DFT results

low-density amorphous InGaZnO4 (5.53 g/cm³), Zn atom (bonded to 3 O and 1 H; to 4 O without the defect; 1.88 Å from the defect) at an O vacancy holding two H (charge 0; as two H on metals; the missing O was bonded to 2 In and 2 Zn; nearest metals In at 2.0 Å, Zn at 2.2 Å, In at 2.3 Å, Zn at 2.5 Å and Zn at 3.5 Å)
functional: HSE06 on r2SCAN geometries
remark: such values missed their lab check; a learned potential made the glass
⁶⁷Zn C_Q: 35.0 MHz